Simulation summary

r²SCAN run on V2NiCuO7 (Cc) (remark: doubtful: two programs disagree under PBEsol) finished: enthalpy of mixing ΔH_mix from the C2/c end members Cu2V2O7 and Ni2V2O7 = 0.854 meV atom⁻¹